Computed values

## Hf1 Pt2 S3 Se3 (P3m1, trigonal)
rVV10 results
remark: doubtful: the gap is so narrow that the bands may be inverted
electron effective mass: 0.41 m0

## B1 K3 P2 (C2/c, monoclinic)
LDA results
electron effective mass: 0.67 m0